Simulation summary

According to rMS-RPBEl, the (100) facet of Hg2ZnS3 [No. 36] (18.1 Å film) has an E_vac − E_VBM of 5.6 eV.

According to r2SCAN+rVV10, a neutral missing Se atom (site 1 of 2) in Pd3Se4 [No. 166] (28-atom cell, Pd-rich) has an energy of formation of 1.2 eV.

According to DFT-LDA, the (11-20) facet of InSbSnS [No. 160] (7.1 Å film) has a computed E_gap of 0.5 eV.

According to GGA-PBEsol, the (110) facet of MgCoAs [No. 62] (10.1 Å film) has a surface formation energy of 1.5 J m-2.

At the GGA-PBEsol level, N substituting for O in Ca4PdO6 [R-3c] (1 in 24) shows a substitutional energy of 4.6 eV.

At the PET-OMat-S (machine-learned potential) level, the (0001) surface of Co2PtNi3 [R-3m] (18.5 Å film) shows a surface formation energy of 1.6 J m-2.

According to PBEsol+DMFT, a Ge atom occupying a B lattice site in Ag2B2MnO6 [No. 148] (1 in 8) has a largest long-lived d-shell local moment in the paramagnetic state of 3.924 Bohr magnetons and a largest instantaneous d-shell magnetic moment of 4.000 Bohr magnetons.

According to AM05, the (100) facet of CoPtCu2 [No. 139] (7.3 Å film) has an E_vac − E_F of 4.7 eV.

According to r²SCAN, Sc5HfN6 [No. 12] has a computed E_gap of 0.0 eV.

According to rMS-RPBEl, O substituting for N (next to 3 V and 3 W) in CrV2WN4 [P-6m2] (1 in 16) (remark: doubtful: it includes the strain energy of another functional's geometry) has a substitutional energy of -0.1 eV.

At the GGA-PBEsol level, ordered Hg0.2Zn0.8S0.4Te0.6 [No. 8] (remark: without LO-TO splitting) shows an ω_max(Γ) of 303 1/cm.

At the DFT-LDA level, a P atom occupying an O lattice site (site 1 of 3) in Mg5ZnO6 [No. 155] (1 in 24) (remark: doubtful: it includes the strain energy of another functional's geometry) shows a substitutional energy of 9.4 eV.

At the r²SCAN level, Sc2Zn3In3 [No. 47] shows a formation enthalpy of -0.4 eV per atom.

According to r2SCAN+D3(BJ), the (010) facet of MgCdZnSe3 [No. 44] (4.2 Å film) has a surface formation energy of 0.5 J m-2.

According to HSE12s, a neutral Mg-on-Al antisite in MgY2AlN [P4/mmm] (40-atom cell) has an electronic density of states near the Fermi level (within about 0.4 eV) of 0.191 states/eV per atom.

At the r²SCAN level, a Cd atom occupying a Mg lattice site in C15b MgLaNi4 (1 in 4) shows a unit cell dimension a of 7.088 Å, a mean dopant-site bond length (CN = 16) of 2.983 Å and a per-atom volume change ΔV/V_0 of 0.565 %.

According to GGA-PBEsol, the (101) facet of ZrNb4Mn5 [No. 123] (6.0 Å film) has a mean nearest-neighbour (NN) spacing of 2.548 Å, a slab thickness between the outermost nuclei of 5.956 Å and a smallest interatomic separation of 2.370 Å.

At the vdW-DF-cx level, Cs2LiAgBr3Cl [No. 99] (remark: doubtful: it includes the strain energy of another functional's geometry) shows a formation enthalpy of -1.7 eV per atom.

According to MACE-MPA-0 (machine-learned potential), Co5Ga6 [No. 71] has a compression modulus of 152 GPa.

At the r²SCAN level, BiSb3O2S4 [Cm] shows a mass density of 5.288 g/cc, a mean nearest-neighbour (NN) spacing of 2.322 Å, a unit cell dimension a of 11.18 Å, a unit-cell parameter b of 4.069 Å, a c-axis lattice parameter of 10.34 Å and a lattice angle β of the conventional cell of 101.3 °.

At the HSE level, YGa4ScN6 [No. 12] shows a computed E_gap of 2.5 eV.

According to r²SCAN, the (010) surface of BaSr2RhO5 [Immm] (8.9 Å film) has a mean nearest-neighbour (NN) spacing of 2.157 Å, a slab thickness between the outermost nuclei of 8.461 Å and a smallest interatomic separation of 1.921 Å.

At the PET-OMAD-S (machine-learned potential) level, an In atom occupying a B lattice site (3-fold site) in LaB3O6 [No. 15] (1 in 12) shows a substitutional energy of 3.6 eV.

According to r²SCAN, NbVRu2 [No. 123] has a formation enthalpy of -0.3 eV per atom.

According to LAK, an Al atom occupying an In lattice site (site 1 of 3) in ordered In0.6Ga0.4P [No. 8] (1 in 9) has a computed widest band gap in the vicinity of the Fermi level of 2.087 eV and a computed gap between the highest occupied and lowest unoccupied levels of 2.087 eV.

According to r²SCAN, the (110) facet of MgScZrIr [No. 216] (18.8 Å film) (remark: doubtful: the cells may differ in a second way, such as a distortion that only some of them made, so their differences needn't come from the stated change) has a surface formation energy of 1.0 J m-2.

At the HISS level, the (010) surface of Zr2TiN2 [C2/m] (4.6 Å film) shows a computed E_gap of 0.0 eV.

At the r²SCAN level, the (10-10) facet of CuPd6AuSn4 [No. 164] (11.7 Å film) shows a surface formation energy of 1.0 J m-2.

At the PET-OMat-S (machine-learned potential) level, PtPd2Te3Se3 [No. 156] shows a formation enthalpy of -0.3 eV per atom.

At the r²SCAN level, ordered Ca3Si0.5Ge0.5N3 [No. 146] shows a hole effective mass (harmonic mean over directions) of 1.138 m0, a G_Hill of 58.30 GPa, a polycrystalline Young's modulus (Hill) of 142.9 GPa, an enthalpy of mixing ΔH_mix from the R-3 end members Ca3GeN3 and Ca3SiN3 of -6.635 meV atom⁻¹, a Poisson's ratio (Voigt–Reuss–Hill average) of 0.225 and a longitudinal wave velocity of the polycrystalline aggregate of 7.183 km/s.

According to r²SCAN, the (100) facet of WTiSiGe3 [No. 5] (8.4 Å film) has a mean nearest-neighbour (NN) spacing of 2.565 Å, a slab thickness between the outermost nuclei of 7.291 Å and a smallest interatomic separation of 2.521 Å.

At the r²SCAN level, a S atom occupying an O lattice site in La5Si3O [No. 69] (1 in 4) (remark: doubtful: the cells may differ in a second way, such as a distortion that only some of them made, so their differences needn't come from the stated change) shows an electronic density of states near the Fermi level (within about 0.4 eV) of 0.759 states/eV per atom.